First-principles data

Task: estimate the r²SCAN+U result for a chemically disordered alloy of Co₀.₂₅Mg₀.₇₅CrO₄ (space group Cmcm, orthorhombic).
Answer: ΔE_f -2.05 eV/atom